DFT results

Al2AsSb (P3m1)
functional: DFT-LDA
calculated smallest direct gap: 0.206 eV

Zn₄Cd₂S₃Te₃ (P3m1)
functional: PBEsol0
calculated smallest direct gap: 1.351 eV